compound, symmetry, system, functional, formation energy [eV/atom], measured
α-WB, I41/amd, -, r2SCAN, -0.4, "formation enthalpy -63 kJ/mol (α, tetragonal Bg α-MoB-type, 298 K)"
BaSrErTaO6, I-4, non-spin-polarized, r2SCAN+rVV10, -3.6, -
wurtzite BAs, P63mc, -, r2SCAN+rVV10, -0.1, -
Pd2B, Pbcn, -, r2SCAN, -0.3, -
Ag2TiO3, C2/c, -, r2SCAN+U, -1.7, -
Ba2SrPbMn3O10, Cmc21, -, r2SCAN, -2.4, -
ZnGa2SnN4, I-4, -, HSE06, -0.3, -
Sc17CO6N10, C2/m, -, r2SCAN, -2.6, -
VO2, Pbcn, -, r2SCAN, -2.6, VO2 (P21/c): formation enthalpy -715.5 kJ/mol (298 K)
Zn4GaAl7, P3m1, -, r2SCAN, 0.0, -
HfPd2Ag3, P4/mmm, -, PBEsol, -0.4, -
BeSi6C6, P-3m1, -, HSE06, -0.1, -